Calculated properties

formula & space group & method & mh* (harmonic average over directions) [m_e] \\
\hline
TlGa₃AlP₅ & R3m, rhombohedral & GGA-PBEsol & 0.216 \\